Compound & Symmetry & System & Functional & ΔH$_{sol}$(Hg on Zr site) [eV] & Solution energy of Hg on the Zr site at saturation [eV] & Misfit volume of substitutional mercury on the zirconium sublattice [Å^3] \\
\hline
Hf$_{5}$ZrN$_{6}$ & C2/m, No. 12 & dilute limit of Hg doping & r2SCAN meta-GGA & 4.49 & 4.49 & 4.8 \\